Relaxed structures from a DFT study of Cl on Te's site at the Zn core of the 30° Shockley partial in ZnTe (F-43m)

They can include metastable forms and reference structures, such as a clean host or a free molecule. Learned potentials proposed many of the starting structures, and made any amorphous part.

The defect in the dipole's cell (ClTe287Zn288, charge -3), relaxed in r2SCAN:
576
Lattice="23.1802 -21.2111 1.0321 21.8721 21.2111 -1.1864 0 0 17.2967" pbc="T T T"
Zn 29.393 11.069 -0.539
Te 29.39 13.695 -0.49
Te 16.931 6.58 -0.393
Te 24.457 6.611 -0.369
Zn 19.43 7.464 -0.358
Zn 26.94 7.513 -0.447
Te 19.415 10.117 -0.377
Te 26.911 10.154 -0.44
Zn 14.384 10.999 -0.446
Zn 21.912 11.01 -0.377
Te 14.413 13.657 -0.421
Zn 24.422 14.56 -0.378
Te 21.926 13.658 -0.341
Zn 16.922 14.535 -0.342
Te 24.465 17.204 -0.296
Zn 19.493 18.087 -0.234
Zn 14.733 0.343 -0.006
Zn 19.9 -3.103 0.095
Zn 27.445 -3.086 0.119
Te 17.424 -3.989 0.166
Te 32.605 -3.856 0.231
Te 15.006 -7.523 0.357
Zn 32.577 -6.527 0.35
Zn 12.473 -3.084 0.355
Zn 33.24 0.631 0.439
Zn 10.017 -6.633 0.593
Te 10 -4.026 0.647
Zn 35.171 -3.089 0.707
Te 40.166 -4.026 0.791
Zn 5.091 -3.088 0.818
Te 42.827 -0.466 0.94
Te 5.188 -0.439 0.939
Zn 40.344 0.423 1.022
Zn 2.742 0.459 1.046
Te 35.528 -0.496 1.171
Te 40.52 3.079 1.212
Zn 5.509 3.98 1.283
Zn 35.617 4.031 1.298
Cl 33.269 3.432 1.378
Te 35.644 6.659 1.408
Zn 8.103 7.482 1.48
Te 10.685 2.977 1.563
Zn 30.631 7.594 1.572
Te 30.644 10.214 1.615
Zn 13.17 3.904 1.713
Zn 28.262 3.999 1.734
Te 13.15 6.576 1.668
Te 28.184 6.639 1.715
Te 15.651 10.114 1.726
Zn 25.66 11.031 1.733
Zn 28.154 14.583 1.688
Te 20.704 6.598 1.812
Zn 15.654 7.455 1.755
Zn 23.197 7.486 1.794
Te 23.168 10.133 1.782
Zn 18.153 10.996 1.782
Te 18.179 13.647 1.815
Te 25.662 13.673 1.772
Zn 20.678 14.544 1.828
Te 18.289 3.066 1.868
Te 25.793 3.082 1.862
Zn 20.778 3.947 1.885
Te 20.736 17.192 1.913
Zn 23.236 18.102 1.88
Te 31.146 -0.308 1.977
Zn 11.166 0.304 1.981
Zn 25.938 0.431 2.022
Te 23.471 -0.461 2.07
Zn 18.5 0.423 2.083
Zn 23.656 -3.105 2.243
Te 16.049 -0.476 2.161
Te 26.149 -18.101 2.297
Zn 21.147 -17.227 2.334
Te 21.167 -3.989 2.266
Te 28.772 -3.921 2.302
Zn 16.167 -3.112 2.333
Zn 31.282 -2.949 2.325
Te 21.239 -14.576 2.402
Te 28.751 -14.57 2.405
Zn 23.744 -13.683 2.379
Te 23.775 -11.029 2.397
Zn 18.765 -10.162 2.437
Zn 26.283 -10.138 2.411
Te 18.743 -7.52 2.411
Te 26.284 -7.483 2.369
Zn 21.232 -6.633 2.357
Zn 28.796 -6.581 2.415
Zn 16.276 -13.692 2.488
Te 16.274 -11.051 2.52
Te 31.301 -11.057 2.497
Te 33.822 -7.491 2.541
Zn 13.755 -6.655 2.534
Te 13.714 -4.035 2.485
Zn 33.808 -10.162 2.6
Zn 11.282 -10.155 2.684
Te 11.265 -7.532 2.728
Zn 36.345 -6.658 2.778
Te 36.397 -4.013 2.888
Zn 8.807 -3.101 2.853
Te 6.305 -3.998 2.955
Zn 38.914 -3.127 2.963
Te 8.86 -0.474 3.089
Zn 44.08 0.444 3.104
Zn 6.44 0.485 3.095
Te 1.491 -0.452 3.192
Te 39.123 -0.474 3.194
Zn 36.645 0.427 3.387
Te 6.773 3.114 3.449
Zn 39.249 3.972 3.371
Te 36.74 3.097 3.477
Zn 9.363 3.929 3.638
Zn 34.447 7.547 3.608
Te 9.35 6.597 3.667
Te 31.915 6.764 3.717
Zn 11.871 7.453 3.811
Te 11.879 10.13 3.755
Zn 29.389 11.072 3.794
Te 29.388 13.698 3.837
Te 14.506 3.049 3.931
Te 29.433 3.087 3.925
Te 16.934 6.59 3.934
Zn 26.939 7.505 3.898
Te 19.415 10.121 3.948
Te 26.91 10.148 3.887
Zn 14.39 10.994 3.884
Zn 21.912 11.013 3.949
Te 14.423 13.648 3.908
Zn 24.421 14.563 3.946
Zn 29.688 0.425 4.045
Zn 16.998 3.935 4.013
Zn 24.543 3.962 4.027
Te 24.456 6.61 3.959
Zn 19.433 7.47 3.969
Te 21.924 13.66 3.983
Zn 16.929 14.532 3.982
Te 24.462 17.207 4.025
Te 22.058 3.074 4.06
Zn 31.727 4.229 4.07
Zn 19.501 18.084 4.09
Te 27.203 -0.451 4.181
Zn 22.232 0.428 4.226
Te 12.353 -0.5 4.308
Te 19.766 -0.463 4.257
Zn 14.787 0.422 4.311
Te 24.937 -3.978 4.42
Zn 19.904 -3.106 4.421
Zn 27.442 -3.092 4.432
Te 22.39 -18.114 4.483
Zn 24.905 -17.216 4.465
Te 24.991 -14.563 4.537
Te 22.497 -7.509 4.523
Zn 24.997 -6.625 4.517
Te 17.432 -4 4.495
Te 17.494 -14.588 4.641
Zn 19.99 -13.696 4.571
Zn 27.51 -13.686 4.568
Te 20.014 -11.047 4.594
Te 27.538 -11.026 4.579
Zn 22.512 -10.158 4.557
Te 30.065 -7.482 4.594
Zn 17.488 -6.637 4.577
Te 32.598 -3.877 4.555
Zn 12.455 -3.11 4.636
Zn 15.031 -10.167 4.696
Zn 30.058 -10.15 4.65
Te 15.009 -7.537 4.685
Zn 32.574 -6.543 4.672
Te 12.534 -11.032 4.828
Zn 10.021 -6.65 4.913
Te 10.002 -4.035 4.985
Zn 35.137 -3.035 5.044
Te 40.176 -4.031 5.108
Zn 5.09 -3.089 5.137
Te 5.189 -0.44 5.247
Te 42.858 -0.471 5.264
Zn 40.392 0.428 5.341
Zn 10.048 0.306 5.409
Zn 2.739 0.46 5.362
Te 35.249 -0.417 5.454
Te 40.506 3.085 5.515
Zn 5.522 3.976 5.623
Zn 35.615 4.044 5.708
Te 10.583 2.971 5.806
Te 35.659 6.674 5.757
Zn 8.112 7.467 5.837
Te 33.158 3.171 5.879
Zn 30.655 7.586 5.932
Te 30.647 10.21 5.938
Zn 13.136 3.823 6.048
Te 13.126 6.524 5.994
Te 28.198 6.624 6.047
Zn 28.144 14.578 6.017
Zn 28.255 3.97 6.148
Te 20.706 6.598 6.137
Zn 15.63 7.429 6.084
Zn 23.197 7.484 6.123
Te 15.643 10.095 6.055
Te 23.167 10.131 6.106
Zn 18.146 10.988 6.11
Zn 25.658 11.027 6.059
Te 18.176 13.642 6.144
Te 25.656 13.668 6.096
Te 30.821 -0.479 6.239
Te 18.294 3.066 6.197
Te 25.783 3.075 6.203
Zn 20.781 3.948 6.211
Zn 20.676 14.541 6.155
Te 20.736 17.19 6.241
Zn 23.238 18.101 6.208
Te 23.495 -0.459 6.397
Zn 18.499 0.421 6.4
Zn 25.978 0.426 6.354
Te 16.049 -0.47 6.476
Te 26.155 -18.101 6.619
Zn 21.134 -17.228 6.648
Te 21.171 -3.986 6.592
Te 28.714 -3.983 6.628
Zn 16.153 -3.111 6.643
Zn 23.66 -3.103 6.568
Zn 31.223 -3.066 6.645
Te 21.233 -14.578 6.724
Te 28.755 -14.574 6.736
Zn 23.737 -13.689 6.701
Te 23.765 -11.038 6.719
Zn 26.271 -10.156 6.733
Te 18.746 -7.515 6.738
Te 26.26 -7.507 6.691
Zn 21.236 -6.63 6.682
Zn 28.768 -6.627 6.737
Zn 16.28 -13.68 6.822
Te 31.303 -11.066 6.832
Te 16.281 -11.042 6.848
Zn 18.77 -10.156 6.764
Zn 13.751 -6.638 6.848
Te 13.698 -4.019 6.8
Zn 33.805 -10.157 6.928
Te 33.823 -7.487 6.867
Zn 33.125 0.645 6.867
Zn 11.282 -10.153 7.011
Te 11.265 -7.528 7.055
Zn 36.346 -6.65 7.092
Te 36.41 -4.004 7.186
Zn 8.767 -3.063 7.157
Te 6.288 -4.008 7.279
Zn 38.932 -3.129 7.278
Zn 6.479 0.396 7.414
Zn 44.084 0.443 7.44
Te 1.499 -0.453 7.519
Te 8.873 -0.508 7.544
Te 39.145 -0.482 7.478
Zn 36.646 0.35 7.592
Zn 39.281 3.964 7.709
Te 36.811 3.049 7.818
Te 6.757 3.061 7.785
Zn 34.41 7.558 7.936
Zn 9.348 3.8 7.982
Te 9.358 6.518 8.008
Zn 31.979 4.101 8.076
Te 31.91 6.729 8.064
Zn 11.859 7.441 8.129
Te 11.874 10.12 8.076
Zn 29.392 11.069 8.12
Zn 26.946 7.506 8.217
Te 26.911 10.149 8.21
Zn 14.384 10.997 8.204
Te 14.413 13.655 8.231
Te 29.389 13.695 8.16
Te 14.493 3.01 8.26
Te 29.539 3.069 8.263
Zn 16.975 3.921 8.332
Te 16.932 6.579 8.257
Te 24.459 6.609 8.283
Zn 19.431 7.463 8.294
Te 19.416 10.115 8.272
Zn 21.913 11.008 8.274
Te 21.926 13.657 8.308
Zn 16.922 14.535 8.307
Zn 24.423 14.559 8.272
Te 22.05 3.072 8.388
Zn 24.53 3.96 8.361
Te 24.465 17.204 8.352
Zn 19.494 18.087 8.415
Te 12.338 -0.554 8.508
Te 27.198 -0.458 8.545
Zn 22.226 0.426 8.541
Zn 29.693 0.379 8.46
Te 19.758 -0.461 8.58
Zn 14.734 0.342 8.643
Te 24.929 -3.985 8.748
Zn 19.898 -3.104 8.743
Te 22.386 -18.113 8.799
Zn 24.901 -17.218 8.782
Te 22.496 -7.512 8.849
Zn 24.995 -6.63 8.845
Te 17.422 -3.991 8.814
Zn 27.432 -3.095 8.765
Te 24.987 -14.564 8.859
Zn 19.994 -13.697 8.898
Zn 27.504 -13.681 8.89
Te 20.016 -11.048 8.919
Te 27.537 -11.023 8.902
Zn 22.512 -10.16 8.883
Te 30.066 -7.475 8.917
Zn 17.485 -6.628 8.901
Te 32.605 -3.866 8.877
Te 17.504 -14.592 8.966
Zn 15.03 -10.155 9.02
Zn 30.054 -10.138 8.972
Te 15.004 -7.524 9.005
Zn 32.576 -6.532 8.997
Zn 12.473 -3.084 9.003
Te 12.536 -11.022 9.154
Zn 10.017 -6.634 9.242
Zn 33.23 0.704 9.218
Te 10 -4.026 9.295
Te 40.167 -4.027 9.439
Zn 35.172 -3.079 9.356
Zn 5.091 -3.089 9.468
Te 42.83 -0.467 9.589
Te 5.188 -0.44 9.587
Zn 40.347 0.424 9.671
Zn 2.741 0.459 9.693
Te 35.518 -0.494 9.823
Te 40.532 3.08 9.853
Zn 5.506 3.98 9.93
Zn 35.634 4.035 9.997
Te 35.67 6.674 10.065
Zn 8.102 7.481 10.128
Te 10.685 2.977 10.212
Te 33.178 3.206 10.214
Zn 30.661 7.578 10.24
Te 13.149 6.576 10.317
Te 30.647 10.205 10.264
Zn 28.155 14.579 10.341
Zn 13.169 3.903 10.362
Zn 28.277 3.972 10.402
Te 28.2 6.625 10.365
Zn 15.654 7.454 10.404
Zn 23.202 7.482 10.448
Te 15.651 10.113 10.376
Te 23.171 10.131 10.433
Zn 18.153 10.995 10.431
Zn 25.665 11.027 10.386
Te 25.664 13.67 10.422
Te 18.293 3.066 10.521
Te 25.796 3.079 10.52
Zn 20.784 3.946 10.544
Te 20.708 6.597 10.464
Te 18.179 13.647 10.464
Zn 20.678 14.543 10.476
Zn 23.237 18.102 10.529
Te 31.09 -0.369 10.601
Zn 11.166 0.304 10.629
Te 20.737 17.191 10.561
Te 23.47 -0.462 10.721
Zn 18.502 0.423 10.734
Zn 25.937 0.43 10.677
Te 16.05 -0.475 10.81
Te 26.145 -18.101 10.941
Te 21.166 -3.987 10.915
Te 28.748 -3.947 10.948
Zn 23.654 -3.105 10.892
Zn 21.154 -17.228 10.978
Te 21.241 -14.576 11.05
Zn 23.744 -13.685 11.027
Te 23.773 -11.032 11.045
Te 26.275 -7.493 11.017
Zn 21.234 -6.63 11.006
Zn 16.167 -3.111 10.982
Zn 31.25 -2.984 10.959
Te 28.749 -14.571 11.053
Zn 16.283 -13.674 11.139
Te 31.3 -11.059 11.146
Zn 18.772 -10.154 11.086
Zn 26.28 -10.145 11.059
Te 18.745 -7.513 11.059
Zn 28.786 -6.6 11.062
Te 13.715 -4.035 11.133
Te 16.283 -11.037 11.169
Zn 33.807 -10.162 11.249
Te 33.822 -7.492 11.19
Zn 13.755 -6.654 11.183
Zn 11.28 -10.155 11.334
Te 11.266 -7.531 11.376
Zn 36.344 -6.655 11.428
Te 36.396 -4.01 11.538
Zn 8.807 -3.101 11.501
Te 6.306 -4 11.604
Zn 38.916 -3.127 11.611
Te 8.86 -0.474 11.737
Zn 6.44 0.485 11.743
Te 1.493 -0.452 11.84
Te 39.13 -0.477 11.844
Zn 44.083 0.445 11.752
Zn 36.652 0.44 12.021
Zn 39.314 3.981 12.036
Te 6.771 3.115 12.096
Te 36.834 3.103 12.148
Zn 34.42 7.546 12.242
Zn 9.361 3.929 12.286
Zn 31.925 4.09 12.348
Te 9.348 6.598 12.315
Te 31.916 6.721 12.38
Te 11.878 10.131 12.404
Zn 29.398 11.06 12.445
Zn 11.87 7.454 12.459
Zn 26.956 7.494 12.539
Te 26.917 10.141 12.537
Zn 14.389 10.994 12.532
Te 29.391 13.69 12.487
Te 14.506 3.049 12.58
Te 29.501 3.107 12.58
Te 16.934 6.59 12.583
Te 24.467 6.607 12.611
Zn 19.433 7.47 12.617
Te 19.415 10.122 12.596
Zn 21.912 11.013 12.596
Te 14.423 13.649 12.557
Te 21.925 13.661 12.632
Zn 16.929 14.53 12.63
Zn 24.421 14.563 12.594
Zn 29.697 0.455 12.672
Te 22.075 3.076 12.718
Zn 16.998 3.935 12.662
Zn 24.567 3.959 12.691
Te 24.462 17.207 12.674
Zn 19.503 18.083 12.738
Te 27.217 -0.448 12.831
Te 19.771 -0.46 12.908
Zn 22.238 0.431 12.879
Te 12.353 -0.5 12.957
Zn 14.787 0.422 12.959
Te 22.393 -18.113 13.133
Zn 24.907 -17.216 13.114
Te 17.434 -3.997 13.144
Te 24.937 -3.976 13.069
Zn 19.906 -3.103 13.071
Zn 27.441 -3.087 13.078
Te 24.992 -14.563 13.186
Zn 20.001 -13.689 13.221
Zn 27.511 -13.686 13.217
Te 20.021 -11.04 13.243
Te 27.539 -11.027 13.228
Zn 22.517 -10.153 13.206
Te 22.499 -7.506 13.172
Te 30.065 -7.484 13.243
Zn 17.489 -6.634 13.226
Zn 24.999 -6.623 13.166
Te 32.59 -3.879 13.196
Te 17.511 -14.578 13.288
Zn 15.03 -10.163 13.343
Zn 30.058 -10.151 13.3
Te 15.01 -7.533 13.334
Zn 32.573 -6.543 13.321
Zn 12.455 -3.11 13.285
Te 12.536 -11.03 13.476
Zn 10.02 -6.65 13.561
Te 10.002 -4.035 13.633
Zn 35.123 -3.027 13.684
Te 40.179 -4.033 13.756
Zn 5.09 -3.089 13.785
Te 42.865 -0.473 13.913
Te 5.19 -0.44 13.896
Zn 40.401 0.429 13.984
Zn 2.741 0.461 14.011
Te 35.242 -0.4 14.097
Zn 10.047 0.306 14.057
Te 40.535 3.084 14.189
Zn 5.523 3.977 14.272
Zn 35.643 4.047 14.325
Te 35.668 6.682 14.39
Te 10.582 2.971 14.454
Te 33.157 3.263 14.499
Zn 8.112 7.468 14.487
Te 13.125 6.524 14.642
Zn 30.675 7.557 14.563
Te 30.654 10.19 14.592
Zn 13.134 3.823 14.695
Te 28.212 6.621 14.702
Zn 15.629 7.43 14.731
Te 15.643 10.095 14.703
Zn 25.659 11.027 14.701
Te 25.657 13.668 14.743
Zn 28.145 14.577 14.662
Te 18.296 3.067 14.845
Zn 28.335 3.969 14.79
Te 20.707 6.599 14.784
Zn 23.198 7.486 14.766
Te 23.167 10.132 14.754
Zn 18.146 10.988 14.757
Te 18.176 13.643 14.792
Zn 20.676 14.541 14.803
Te 30.844 -0.455 14.882
Te 25.84 3.084 14.863
Zn 20.782 3.949 14.858
Te 20.736 17.19 14.89
Zn 23.239 18.101 14.856
Te 23.51 -0.451 15.049
Zn 18.5 0.422 15.048
Zn 25.996 0.433 15.001
Te 16.05 -0.469 15.125
Te 21.177 -3.981 15.242
Zn 23.667 -3.096 15.218
Te 26.156 -18.101 15.268
Zn 21.156 -17.225 15.309
Te 26.266 -7.5 15.34
Zn 21.24 -6.625 15.331
Te 28.724 -3.97 15.275
Zn 16.154 -3.11 15.292
Zn 31.233 -3.048 15.287
Te 21.241 -14.575 15.375
Te 28.755 -14.573 15.385
Zn 23.743 -13.685 15.351
Te 23.769 -11.033 15.369
Zn 18.776 -10.151 15.411
Zn 26.275 -10.15 15.382
Te 18.751 -7.51 15.387
Zn 28.774 -6.616 15.384
Te 13.699 -4.018 15.449
Zn 33.12 0.777 15.394
Zn 16.286 -13.672 15.463
Te 31.303 -11.064 15.482
Te 16.286 -11.036 15.494
Te 33.823 -7.483 15.517
Zn 13.752 -6.638 15.496
Zn 33.806 -10.154 15.578
Zn 11.28 -10.15 15.651
Te 11.265 -7.527 15.703
Zn 36.346 -6.644 15.738
Te 36.406 -3.994 15.827
Zn 8.768 -3.063 15.805
Te 6.288 -4.009 15.926
Zn 38.933 -3.131 15.923
Te 39.151 -0.484 16.121
Zn 6.48 0.397 16.062
Zn 44.087 0.443 16.09
Te 1.502 -0.453 16.169
Te 8.873 -0.508 16.192
Zn 36.654 0.335 16.229
Te 6.758 3.062 16.433
Zn 39.279 3.966 16.365
Te 36.798 3.037 16.456
Zn 9.348 3.8 16.63
Zn 34.428 7.575 16.559
Zn 32.014 4.122 16.684
Te 9.359 6.518 16.656
Te 31.93 6.734 16.735
Te 11.875 10.121 16.724
Zn 11.859 7.441 16.777
Te 14.491 3.01 16.907
Te 22.056 3.074 17.032
Te 29.612 3.072 16.956
Zn 16.973 3.921 16.977
Zn 24.538 3.962 16.993
Zn 29.729 0.373 17.122
Te 12.337 -0.554 17.156
Te 19.76 -0.459 17.227
Te 27.224 -0.446 17.197
Zn 22.229 0.429 17.186
Zn 24.909 -17.216 17.436
Te 24.941 -3.976 17.397
Te 22.395 -18.114 17.46
Te 24.99 -14.561 17.51
Zn 19.995 -13.697 17.546
Zn 27.506 -13.678 17.54
Zn 22.515 -10.156 17.532
Te 22.501 -7.508 17.498
Zn 17.487 -6.627 17.549
Zn 25.001 -6.623 17.495
Te 17.501 -14.592 17.611
Te 20.017 -11.047 17.568
Te 27.539 -11.019 17.551
Zn 30.056 -10.133 17.621
Te 30.068 -7.468 17.566
Zn 15.036 -10.153 17.665
Te 12.538 -11.013 17.798
